[r2SCAN shifted to the HSE06 gap] Rb2Sr2NpO6 (C2/m): direct absorption onset at α = 1 μm⁻¹ = 5.35 eV, calculated optical absorption onset relative to E_g = 1.01 eV, direct absorption onset at α = 10 μm⁻¹ = 5.43 eV, direct-transition absorption coefficient α(589 nm) = 0.00 per μm, ideal solar conversion efficiency of a 0.5 micron thick PV cell without phonon-assisted absorption = 0.0 %
[r2SCAN+rVV10 shifted to the HSE06 gap] Cl3Cu2Fr (Cmcm, #63): direct absorption onset at α = 1 μm⁻¹ = 3.74 eV, calculated optical absorption onset relative to E_g = 0.46 eV, direct absorption onset at α = 10 μm⁻¹ = 5.86 eV, direct-transition absorption coefficient α(589 nm) = 0.00 per μm, ideal solar conversion efficiency of a 0.5 micron thick PV cell without phonon-assisted absorption = 1.0 %
[r2SCAN shifted to the HSE06 gap] B3CdO6Rb (C2/c, #15): direct absorption onset at α = 1 μm⁻¹ = 6.05 eV, calculated optical absorption onset relative to E_g = 0.54 eV, direct absorption onset at α = 10 μm⁻¹ = 7.10 eV, direct-transition absorption coefficient α(589 nm) = 0.00 per μm, ideal solar conversion efficiency of a 0.5 micron thick PV cell without phonon-assisted absorption = 0.0 %
[r2SCAN shifted to the HSE06 gap] HgZrTeO6 (P-31c): direct absorption onset at α = 1 μm⁻¹ = 3.65 eV, calculated optical absorption onset relative to E_g = 0.76 eV, direct absorption onset at α = 10 μm⁻¹ = 4.37 eV, direct-transition absorption coefficient α(589 nm) = 0.00 per μm, ideal solar conversion efficiency of a 0.5 micron thick PV cell without phonon-assisted absorption = 0.6 %
[r2SCAN+U+rVV10 shifted to the HSE06 gap] CsV(C2O4)2·6H2O (C2/m, #12): direct absorption onset at α = 1 μm⁻¹ = 4.61 eV, calculated optical absorption onset relative to E_g = 0.82 eV, direct absorption onset at α = 10 μm⁻¹ = 4.74 eV, direct-transition absorption coefficient α(589 nm) = 0.00 per μm, ideal solar conversion efficiency of a 0.5 micron thick PV cell without phonon-assisted absorption = 0.0 %
[r2SCAN shifted to the HSE06 gap] AgCuF3 (P6_3/mmc, #194): direct absorption onset at α = 1 μm⁻¹ = 2.94 eV, calculated optical absorption onset relative to E_g = 0.11 eV, direct absorption onset at α = 10 μm⁻¹ = 3.24 eV, direct-transition absorption coefficient α(589 nm) = 0.00 per μm, ideal solar conversion efficiency of a 0.5 micron thick PV cell without phonon-assisted absorption = 5.1 %
[r2SCAN+U shifted to the HSE06 gap] Cs2F2O5U2 (C2/m, #12): direct absorption onset at α = 1 μm⁻¹ = 3.87 eV, calculated optical absorption onset relative to E_g = 0.65 eV, direct absorption onset at α = 10 μm⁻¹ = 5.07 eV, direct-transition absorption coefficient α(589 nm) = 0.00 per μm, ideal solar conversion efficiency of a 0.5 micron thick PV cell without phonon-assisted absorption = 0.6 %
[r2SCAN+rVV10 shifted to the HSE06 gap] Cl2FY (Immm, #71): direct absorption onset at α = 1 μm⁻¹ = 6.09 eV, calculated optical absorption onset relative to E_g = 0.40 eV, direct absorption onset at α = 10 μm⁻¹ = 6.61 eV, direct-transition absorption coefficient α(589 nm) = 0.00 per μm, ideal solar conversion efficiency of a 0.5 micron thick PV cell without phonon-assisted absorption = 0.0 %
[r2SCAN+rVV10 shifted to the HSE06 gap] Rb2Mg2InCl7 (I4/mmm): direct absorption onset at α = 1 μm⁻¹ = 5.13 eV, calculated optical absorption onset relative to E_g = 0.11 eV, direct absorption onset at α = 10 μm⁻¹ = 5.35 eV, direct-transition absorption coefficient α(589 nm) = 0.00 per μm, ideal solar conversion efficiency of a 0.5 micron thick PV cell without phonon-assisted absorption = 0.0 %
[r2SCAN+rVV10 shifted to the HSE06 gap] C6H8N2O4S (P2_1/m, #11): direct absorption onset at α = 1 μm⁻¹ = 4.66 eV, calculated optical absorption onset relative to E_g = 0.05 eV, direct absorption onset at α = 10 μm⁻¹ = 4.66 eV, direct-transition absorption coefficient α(589 nm) = 0.00 per μm, ideal solar conversion efficiency of a 0.5 micron thick PV cell without phonon-assisted absorption = 0.0 %
[r2SCAN shifted to the HSE06 gap] bismuth tetratitanate (C2/c, #15): direct absorption onset at α = 1 μm⁻¹ = 4.20 eV, calculated optical absorption onset relative to E_g = 0.60 eV, direct absorption onset at α = 10 μm⁻¹ = 4.58 eV, direct-transition absorption coefficient α(589 nm) = 0.00 per μm, ideal solar conversion efficiency of a 0.5 micron thick PV cell without phonon-assisted absorption = 0.0 %
[r2SCAN shifted to the HSE06 gap] magnetoplumbite-type lead hexaaluminate: direct absorption onset at α = 1 μm⁻¹ = 5.89 eV, calculated optical absorption onset relative to E_g = 0.11 eV, direct absorption onset at α = 10 μm⁻¹ = 5.91 eV, direct-transition absorption coefficient α(589 nm) = 0.00 per μm, ideal solar conversion efficiency of a 0.5 micron thick PV cell without phonon-assisted absorption = 0.0 %
[r2SCAN+U shifted to the HSE06 gap] CaF5Mn (P2_1/c, #14): direct absorption onset at α = 1 μm⁻¹ = 5.89 eV, calculated optical absorption onset relative to E_g = 1.92 eV, direct absorption onset at α = 10 μm⁻¹ = 6.39 eV, direct-transition absorption coefficient α(589 nm) = 0.00 per μm, ideal solar conversion efficiency of a 0.5 micron thick PV cell without phonon-assisted absorption = 0.0 %
[r2SCAN shifted to the HSE06 gap] K2O5Rb2Sb2 (Cm, #8): direct absorption onset at α = 1 μm⁻¹ = 4.24 eV, calculated optical absorption onset relative to E_g = 0.10 eV, direct absorption onset at α = 10 μm⁻¹ = 4.31 eV, direct-transition absorption coefficient α(589 nm) = 0.00 per μm, ideal solar conversion efficiency of a 0.5 micron thick PV cell without phonon-assisted absorption = 0.0 %
[r2SCAN+U shifted to the HSE06 gap] F8LiPbW (I-4, #82): direct absorption onset at α = 1 μm⁻¹ = 4.32 eV, calculated optical absorption onset relative to E_g = 1.20 eV, direct absorption onset at α = 10 μm⁻¹ = 5.58 eV, direct-transition absorption coefficient α(589 nm) = 0.00 per μm, ideal solar conversion efficiency of a 0.5 micron thick PV cell without phonon-assisted absorption = 0.6 %
[r2SCAN shifted to the HSE06 gap] Fr2BaP2O6 (R-3m): direct absorption onset at α = 1 μm⁻¹ = 6.27 eV, calculated optical absorption onset relative to E_g = 0.60 eV, direct absorption onset at α = 10 μm⁻¹ = 6.78 eV, direct-transition absorption coefficient α(589 nm) = 0.00 per μm, ideal solar conversion efficiency of a 0.5 micron thick PV cell without phonon-assisted absorption = 0.0 %